First-principles data

Formula, Symmetry, Case, Method, Remark, Result
the reaction Ti(cyclo[CCHCHCHCHCH])* → Ti* + cyclo[CCHCHCHCHCH]* on Al-terminated Al3Ti(110), -, -, RPBE//rev-vdW-DF2, this method puts whole depositions too far uphill, "surface reaction energy ΔE, each adsorbate in its own cell 1.24 eV"
reaction MoCp(CO)2(NO)(g) + 6 O2(g) → Mo(s) + 7 CO2(g) + 5/2 H2(g) + NO(g), -, -, optB88-vdW//rev-vdW-DF2, "this method missed its lab check, putting depositions too far uphill", electronic contribution to the reaction energy -22.84 eV; Gibbs free energy change at 200 °C for gaseous reactants and products each at 1 bar -24.97 eV; Gibbs free energy change at 300 °C for gaseous reactants and products each at 1 bar -25.35 eV; Gibbs free energy change at 400 °C for gaseous reactants and products each at 1 bar -25.73 eV
dissociation of adsorbed cyclo[CCH2CH2CHCHCH2CHCH] into cyclo[CCCH2CH2CHCHCH2CH]* and H* on Rh(211), -, -, RPBE//rev-vdW-DF2, -, "forward barrier E_a,fwd, referenced to the adsorbed reactant 0.88 eV"
amorphous In-Ga-Zn oxide (In:Ga:Zn = 3:1:2), -, "O atom (bonded to 1 In and 2 Ga; to 1 In, 2 Ga and 1 Zn without the defect; 1.84 Å from the defect) at interstitial H (charge +1; as a hydroxyl; nearest metals Zn at 2.2 Å, Ga at 2.5 Å, Ga at 2.8 Å, Zn at 2.8 Å and In at 3.0 Å)", r2SCAN, such values missed their lab check; a learned potential made the glass, ¹⁷O quadrupolar coupling constant C_Q 4.32 MHz; electric field gradient asymmetry parameter 0.71
"In-Ga-Zn oxide (amorphous, 2:2:1 metal atomic ratio)", -, "In atom (bonded to 6 O; 3.06 Å from the defect) at interstitial H (charge -1; as a hydroxyl; nearest metals Ga at 2.7 Å, In at 2.7 Å, In at 2.8 Å, In at 2.9 Å and In at 3.1 Å)", r2SCAN, "such values missed their lab check, which had only other elements; a learned potential made the glass; metals trap two of the electrons, and in HSE06 such forms are almost never as stable as charge +1", quadrupole coupling constant C_Q of ¹¹⁵In 215 MHz; electric field gradient asymmetry parameter 0.23
O vacancy in the interfacial region of orthorhombic Hf0.5Zr0.5O2(100) on amorphous SiO2, -, "0.4 Å from interface 2 on the o-Hf0.5Zr0.5O2 side, site with 1 Hf and 1 Zr neighbours", HSE06, one site in one model, "total spin magnetization in charge state 0 0.00 Bohr magnetons; minimum cross-vacancy Hf-Zr distance, q = 0 3.15 Å"
gas-phase reaction AlH2(NEtMe) → AlH + HNEtMe, -, -, r²SCAN-D4//PBE0-D3(BJ), not checked against measurements, ΔH_298K for the reaction 231.5 kJ mol⁻¹
clean (100)-oriented TiN surface, -, "reaction [C2H3O2]* + HfCl4 → Cl* + [C2H3O2]HfCl3* at a full inhibitor layer of acetic acid (bound by AcOH → C2H3O2* + ½ H2; 5.6 per nm²), 1.78 nm² supercell, gas pressure 10 Pa", transition-state theory on r²SCAN+rVV10, "not checked against measurements; from a constrained structure, not a true saddle; with estimated vibrations", Arrhenius parameter E_a for the rate constant from the adsorbed state at 250 °C 1.18 eV; log10(ν / s⁻¹) of the reaction out of the adsorbed state at 250 °C 11.6; log10[k(250 °C)/s⁻¹] for the adsorbed precursor state reacting 0.2; log10 of the reaction probability at 250 °C -13.6
a-InZnO (In:Zn = 1:3), -, "Zn atom (bonded to 5 O at 1.97 to 2.22 Å), quenched, defect-free, sample ID 2", r²SCAN with semicore states, such values missed their lab check; a learned potential made the glass, zinc-67 quadrupolar coupling C_Q 22.5 MHz
monoclinic (P21/c) Hf0.5Zr0.5O2 with Lu on 6.25% of the cation sites and compensating vacancies on 1.56% of the O sites, -, "clamped to the polar phase's (111) plane at +2% biaxial strain, in its own lowest orientation, one quasi-random Hf15Zr15Lu2O63 cell", PBEsol, not checked against measurements, "average low-frequency dielectric constant at constant strain 20.2; out-of-plane static permittivity at fixed strain, long axis about 55° and twofold axis about 55° from the film normal, with the normal inside the obtuse monoclinic angle 20.6; average ion-clamped dielectric constant ε_∞ 5.21; minimum principal value of the static relative permittivity tensor at fixed strain 17.0; intermediate principal value of the clamped static dielectric tensor 21.4; largest principal static ε_r at constant strain 22.3"
the coincidence interface of Ru(0001) with bcc Ta(110), -, "matched at 6:5 surface cells, rotated by 19.5°, Ta strained by 0.2% and -1.8%", r²SCAN+rVV10, not checked against measurements; an idealized interface, "work of cleavage in Ru, interfacial layer retained at the interface 5.63 J m⁻²"
bare W(110) surface, -, "trichloro(cyclopentadienyl)hafnium adsorbed on a full inhibitor layer of acetic acid (bound by AcOH → C2H3O2* + ½ H2; 7.4 per nm²), less one molecule per cell,, 1.48 nm² supercell, gas pressure 10 Pa", transition-state theory on r²SCAN+rVV10, not checked against measurements; a better pose may have been missed; with estimated vibrations, "log10 θ_eq of the intact molecule at 250 °C, neglecting reactions -10.7"
diamond cubic Si, Fd-3m, "C on Si's site next to interstitial F, charge +1, C1 but nearly Cs symmetry, local vibrational mode: the 2nd highest of 4", r2SCAN, -, harmonic isotope shift ν(¹³C) − ν(¹²C) for substitution of the defect C atom -16.8 1/cm; change in harmonic wavenumber when one silicon-28 atom 2.00 Å from the defect's carbon is replaced by silicon-30 -1.9 1/cm
a shorted capacitor of polar (Pca21) Hf0.5Zr0.5O2 (001) between W(110) electrodes, -, "10 cation planes thick, ordered alloy, bcc W strained to fit the film, abrupt single-domain model, polarization counted from cubic fluorite", PBEsol on r²SCAN+rVV10 geometries, not checked against measurements, out-of-plane electric field in the film (negative when opposite to the polarization) 1.5 MV/cm
amorphous In-Ga-Zn oxide (In:Ga:Zn = 3:2:1), -, "O atom (bonded to 2 In and 2 Ga; 2.64 Å from the defect) at interstitial H (charge -1; as a hydroxyl; nearest metals Zn at 2.3 Å, Ga at 2.5 Å, In at 2.7 Å, In at 2.7 Å and In at 2.7 Å)", r2SCAN, "such values missed their lab check; a learned potential made the glass; it may ionize in a larger cell; metals trap two of the electrons, and in HSE06 such forms are almost never as stable as charge +1; includes a lasting rearrangement of the glass; the sign means little, as η is near 1", ¹⁷O quadrupolar coupling constant C_Q 2.76 MHz; electric field gradient asymmetry parameter 0.99
"SiCl4 adsorbed on zinc-blende ZnS(110), with one H2S for each top Zn, a third of them split into SH and H", -, "adsorbed as the whole molecule, 0.82 per square nanometre", r²SCAN+rVV10, -, deformation energy of the surface 0.01 eV; adsorbate preparation energy 0.01 eV; interaction energy of the deformed adsorbate and surface -0.41 eV; change in nonlocal dispersion energy on adsorption -0.29 eV; ΔE_ZPE on adsorption 0.01 eV; highest-frequency harmonic mode of the adsorbate 612 1/cm
gas-phase dissociative ionization e⁻ + IrMeF3 → IrMeF2⁺ + F + 2 e⁻, -, -, r²SCAN-D4//ωB97X-D3(BJ), not checked against measurements; a ground state's spin is unsure, thermochemical reaction threshold ΔE(0 K) 12.79 eV
amorphous SiO2 film surface carrying 4.1 fluorine atoms per nm², -, "ligand transfer F* + BCl3 → Cl* + BFCl2, which hands Cl to a top Si atom (originally bonded to 3 O and 1 F), cell area 1.45 nm²", transition-state theory on ωB97M-V//r²SCAN+rVV10 with a CCSD(T) cluster correction, r2SCAN+rVV10 missed its lab check on barriers; one patch of a glass that a learned potential made, "log10 of the gas-surface reaction rate per open site in s⁻¹ at 1 Torr and 150 °C, gas phase as the initial state -15.3; log10 of the gas-surface reaction rate per open site in s⁻¹ at 1 Torr and 250 °C, gas phase as the initial state -12.2; log10 of the gas-surface reaction rate per open site in s⁻¹ at 1 Torr and 350 °C, gas phase as the initial state -10.1; log10 of the first-order rate constant in s⁻¹ for reaction of the adsorbed reactant at 150 °C -9.5; log10 of the first-order rate constant in s⁻¹ for reaction of the adsorbed reactant at 250 °C -5.5; log10 of the first-order rate constant in s⁻¹ for reaction of the adsorbed reactant at 350 °C -2.8"
the gas-phase dissociation TiCl2(NEt2)⁻ → TiCl(NEt2) + Cl⁻, -, -, ωB97M-V//ωB97X-D3(BJ), not checked against measurements, dissociation energy at 0 K 2.52 eV
gas-phase reaction SiH4 + H2O → SiH3(OH) + H2, -, -, transition-state theory on ωB97M-V//PBE0-D3(BJ), not checked against measurements; the barrier from the reactants' complex may be much higher, "log10(k′/s⁻¹), with k′ the pseudo-first-order rate constant at 100 Pa co-reactant and 200 °C -13.2; log10(k′/s⁻¹), with k′ the pseudo-first-order rate constant at 100 Pa co-reactant and 300 °C -10.2; log10(k′/s⁻¹), with k′ the pseudo-first-order rate constant at 100 Pa co-reactant and 400 °C -8.0"
gas-phase reaction ZnCpMe → ZnCp + Me, -, -, ωB97M-V//PBE0-D3(BJ), this method missed its lab check, bond dissociation energy at 298 K (as an enthalpy) 304.9 kJ mol⁻¹; Gibbs free energy of reaction at 298 K and 1 bar 259 kJ mol⁻¹; Gibbs free energy of reaction at 500 K and 1 bar 226 kJ mol⁻¹; Gibbs free energy of reaction at 700 K and 1 bar 192 kJ mol⁻¹
gas-phase reaction Si(NMe2)3(OiPr) → SiH(NMe2)3 + Me2CO, -, -, transition-state theory on ωB97M-V//PBE0-D3(BJ), not checked against measurements, log10[k∞(200 °C)/s⁻¹] -19.2; log10[k∞(300 °C)/s⁻¹] -13.5; log10[k∞(400 °C)/s⁻¹] -9.5
amorphous InGaZnO4, -, "Zn atom (bonded to 4 O; to 5 O without the defect; 2.41 Å from the defect) at interstitial H (charge -1; as a hydroxyl; nearest metals Zn at 2.4 Å, Ga at 2.7 Å, In at 2.8 Å, In at 2.9 Å and Zn at 3.3 Å)", r2SCAN, "not checked against measurements; a learned potential made the glass; metals trap two of the electrons, and in HSE06 such forms are almost never as stable as charge +1; includes a lasting rearrangement of the glass; without the cell's charged background, about 0.2 eV higher per unit of positive charge; with the core hole its sign may differ", initial-state Zn 1s core-level binding energy shift relative to the Zn average in the defect-free film 0.66 eV; defect-induced initial-state shift in the Zn 1s binding energy of the same atom 0.67 eV
a-InZnO (In:Zn = 5:1), -, "In atom (bonded to 4 O at 2.01 to 2.13 Å), quenched, defect-free, sample ID 1", HSE06 on r²SCAN geometries, "such values missed their lab check, which had only other elements; a learned potential made the glass", quadrupole coupling constant C_Q of ¹¹⁵In 328 MHz